Simulation summary

AlCoAcLaO6 in P42/mmc, tetragonal
functional: r2SCAN
heat of formation: -3.07 eV atom⁻¹